Simulation summary

[r2SCAN] Ra2GdAmO6 in Fm-3m: dNN(Am–O) = 2.13 Å, dNN(Gd–O) = 2.27 Å, dNN(Ra–O) = 3.11 Å
[r2SCAN] Ir5In2Sn5 in I4mm, 193Ir Mössbauer spectrum: ⟨δ⟩ relative to Ir metal = -0.81 mm/s
[r2SCAN+U] vanadium fluorophosphate (V(PO4)F) in C2/c: effective electron mass at 22° to the c direction = 1.6 m₀, CB effective mass me* at 22° from the a* direction = 2.7 m₀, me* along b = 6.2 m₀
[r2SCAN+rVV10] CeBr2Cl6 in C2/c: elastic constant C11 = 18.3 GPa, elastic constant C12 = 2.9 GPa, elastic constant C13 = 4.8 GPa, elastic constant C22 = 20.3 GPa, elastic constant C23 = 6.7 GPa, elastic constant C33 = 19.2 GPa
[r2SCAN] Ba2NiAuN in P4/mmm: σ_abs/V for a small spherical nanoparticle in water at λ = 400–700 nm = 28 μm²/μm³, σ_abs/V for a small spherical nanoparticle in water at λ = 700–1350 nm = 12 μm²/μm³
[r2SCAN+rVV10] Cs2Gd2TeS3 in P3m1: paramagnetic Curie temperature θp = -9.7 K
[r2SCAN] Cu3TiTe2S2 in Cmm2: imaginary dielectric function ε2 (interband only) at 0.5 eV = 7.6, imaginary dielectric function ε2 (interband only) at 0.75 eV = 3.8, imaginary dielectric function ε2 (interband only) at 1 eV = 3.0, imaginary dielectric function ε2 (interband only) at 1.25 eV = 2.2, imaginary dielectric function ε2 (interband only) at 1.5 eV = 2.8, imaginary dielectric function ε2 (interband only) at 2 eV = 0.95
[r2SCAN] Fe2Pd3 in I4/mmm: logarithmic derivative of the magnetic moment with respect to volume = 0.30, K = 178 GPa
[r2SCAN] Ra3CaAm2O9 in P-3m1: electron effective mass mn* (density of states) = 12 m₀, conduction-band effective DOS at 300 K = 1.1e+21 cm⁻³, E(next same-spin CB) − E(lowest CB) = 0.05 eV, effective mass of holes = 4.8 m₀, density-of-states mass md* for holes = 4.6 m₀, valence-band effective DOS at 300 K = 2.5e+20 cm⁻³
[r2SCAN] Pr3Cu4Sn4 in Immm: electronic density of states N(EF) with SO coupling = 0.21 per eV per atom
[r2SCAN+U] CaInVF6 in P312: magnetization M = 0.2 Bohr magnetons per atom
[r2SCAN] MgHfPt in P4/nmm: calculated VBM–CBM gap = 0.0 eV
[r2SCAN+rVV10 shifted to the HSE06 gap] Cs2HgBr3Cl in Immm: calculated absorption onset relative to the band gap = 1.07 eV, threshold energy for direct absorption of 10 per micrometer = 3.42 eV, α at 589 nm (direct transitions only) = 0.00 per μm, ideal solar cell efficiency for a 0.5 μm thick absorber with direct absorption only = 2.0 %
[r2SCAN shifted to the HSE06 gap] Na3TiF7 in Cm: index of refraction at 589 nm along a principal axis tilted 26° from a = 1.47, real part of the refractive index for E ∥ b at 589 nm = 1.49, principal refractive index at 589 nm (axis inclined 59° to c) = 1.49
[r2SCAN+rVV10] Ba2InO in Cmcm: free-carrier plasma energy without interband screening = 2.54 eV, lowest of the three principal unscreened plasma energies = 0.89 eV, lowest-energy plasmon = 9.00 eV, αs (opaque sample) = 53 %, light transmittance τv of a 10 nm layer = 34 %, energy width ΔE of the hyperbolic window = 0.25 eV
[r2SCAN] ScTiRuO6 in P-31c: O 2p PDOS per atom integrated over occupied states = 4.9, mean energy of the filled oxygen 2p states measured from the valence band edge = -3.07 eV
[r2SCAN] Mg4SnGe in R-3m: formation energy relative to the convex hull = 18 meV per atom, cohesive energy = 2.62 eV per atom, calculated density = 3.38 g/cm^3, formation energy E_f calculated with spin–orbit coupling (SOC) = -0.289 eV per atom
[r2SCAN] Sr2PtO3 in Immm: principal EFG component Vzz at the Sr site = -1.47 ×10²¹ V/m², η of the EFG at Sr = 0.43, magnitude of CQ(Sr) = 10.9 MHz, maximum strontium nuclear quadrupole resonance (NQR) frequency = 1.78 MHz
[r2SCAN] Pd5Zn6 in Immm: Pd 4d contribution to N(EF) in states per eV per Pd atom = 0.19, Zn 3d contribution to N(EF) in states per eV per Zn atom = 0.006
[r2SCAN+rVV10] K2YInCl6 in R3: formation energy from the elements = -2.2 eV per atom
[r2SCAN] La2Pt3GaGe4 in P-4m2: Ge 4p PDOS per atom integrated over occupied states = 2.7, centroid of the occupied Ge 4p PDOS (EF = 0) = -3.76 eV
[r2SCAN] TiTa6W5 in Immm: principal EFG component Vzz at the Ti site = 0.68 ×10²¹ V/m², η of the EFG at Ti = 0.06, magnitude of CQ(Ti) = 4.07 MHz, maximum titanium nuclear quadrupole resonance (NQR) frequency = 0.872 MHz
[r2SCAN] CaFe2PN in Cmcm: principal EFG component Vzz at the P site = 1.08 ×10²¹ V/m², η of the EFG at P = 0.77, principal EFG component Vzz at the N site = -1.02 ×10²¹ V/m², η of the EFG at N = 0.27, magnitude of CQ(N) = 0.506 MHz, maximum nitrogen nuclear quadrupole resonance (NQR) frequency = 0.414 MHz
[HSE06] Nb2FePtSn2 in I-42d: calculated VBM–CBM gap = 1.1 eV
[r2SCAN] Fe6PdPt5 in Immm: Fe 3d contribution to N(EF) in states per eV per Fe atom = 0.80, Pd 4d contribution to N(EF) in states per eV per Pd atom = 0.20, Pt 5d contribution to N(EF) in states per eV per Pt atom = 0.23
[r2SCAN] Sc4Ge2Sb in I-42d: shear elastic modulus = 45.8 GPa, Young's modulus (Y) = 116 GPa, Poisson ratio (ν) = 0.26, calculated density = 4.99 g/cm^3, K = 82.0 GPa, universal anisotropy factor AU = 0.17
[r2SCAN shifted to the HSE06 gap] Na3PaNb2N6 in C2/m: calculated absorption onset relative to the band gap = 0.38 eV, threshold energy for direct absorption of 10 per micrometer = 2.73 eV, α at 589 nm (direct transitions only) = 0.00 per μm, ideal solar cell efficiency for a 0.5 μm thick absorber with direct absorption only = 9.2 %
[r2SCAN] BaTb2PdO5 in P4/mbm: formation energy from the elements = -3.0 eV per atom
[r2SCAN] Li3NbS4 in I-43m: calculated VBM–CBM gap = 1.7 eV
[r2SCAN+rVV10] C3H3F3NNaO3S in Pnma: H 1s PDOS per atom integrated over occupied states = 0.6, mean energy of the filled hydrogen 1s states measured from the valence band edge = -4.46 eV, S 3p PDOS per atom integrated over occupied states = 1.4, mean energy of the filled sulfur 3p states measured from the valence band edge = -5.71 eV, F 2p PDOS per atom integrated over occupied states = 5.1, mean energy of the filled fluorine 2p states measured from the valence band edge = -5.49 eV
[r2SCAN] AgBi2Se3F in P21/m: calculated Eg^dir (with SOC) = 0.61 eV
[r2SCAN] Hf2NbRu5B2 in P4/mbm: principal EFG component Vzz at the Hf site = 5.91 ×10²¹ V/m², η of the EFG at Hf = 0.89, magnitude of CQ(Hf) = 482 MHz, maximum hafnium nuclear quadrupole resonance (NQR) frequency = 94.4 MHz, principal EFG component Vzz at the Nb site = -0.89 ×10²¹ V/m², η of the EFG at Nb = 0.00